## tetragonal double perovskite Sr2CdWO6 [I4/m]
PET-OMat-S (machine-learned potential) results
V/N: 14 A^3/atom

## K2AuScCl6 [Fm-3m]
r2SCAN meta-GGA results
formation energy per atom: -1.8 eV atom⁻¹